Calculated properties

| formula | space group | theory | result | observed |
|---|---|---|---|---|
| Ca1 Si2 | P6₃/mmc | DFT (r2SCAN) | density 2.54 g/cm³; energy above competing phases 77 meV/atom; cohesive energy 4.16 eV/atom; states at Fermi level 0.32 per eV per atom | Ca1 Si2 (R-3m): density 2.41 g/cm³ (X-ray) |
| cubic NiP₂ | Pa3̄ | DFT-LDA | shear modulus 113 GPa; Young's modulus 280 GPa | - |